First-principles data

We ran HSE on SrLu₂F₈ (C2/m) and found that its avg. distance from Lu to its 8 NNs is 2.243 angstrom.
We ran GGA-PBEsol on YLu₂Sc₃Pd₆ (Immm) and found that its avg. distance from Lu to its 8 NNs is 2.881 angstrom.
When YLuSc₂Ta₄O₁₆ (C2) is calculated with r²SCAN, the avg. distance from Lu to its 8 NNs is 2.312 angstrom and the avg. distance from Y to its 8 NNs is 2.334 angstrom.
When LuWO₄ (C2/c) is calculated with r²SCAN, the avg. distance from Lu to its 8 NNs is 2.318 angstrom.